Compound, Case, Theory, Result
Si-I, "substitutional manganese atom (MnSi), defect charge -2, electron spin 5/2, local symmetry close to T_d", r2SCAN on HSE06 geometries, total manganese spin population 4.34 electrons; total silicon spin population 0.66 electrons
wurtzite ZnO, "substitutional manganese impurity at the zinc site (MnZn), defect charge +1, total spin 2, approximate point group Cs", r2SCAN on HSE06 geometries, total manganese spin population 3.70 electrons; total oxygen spin population 0.25 electrons; total zinc spin population 0.05 electrons